First-principles data

[DFT-PBEsol] ordered Hf₀.₅Zr₀.₅N in I4₁/amd, neutral V_{N} defect, 32-atom cell: mean radial displacement of the defect's first coordination shell (positive outward) = 0.029 Å, largest displacement of a host atom = 0.047 Å
[DFT-PBE] ordered PbS₀.₈Se₀.₂ (100) in C2/m, 18.5 Å film: mean nearest-neighbour (NN) spacing = 2.853 Å, slab thickness d between the centres of the outermost atoms = 17.04 Å, minimum interatomic distance = 2.684 Å
[DFT-PBE] AuIn₂, (110) slab, about 9 Å thick, with Pt for the outermost Au: E_vac − E_F = 4.22 eV
[EAM (force field)] Fe2PtNi in Pmmm, (110) surface, 4.2 Å film: E_surf = 2.13 J m-2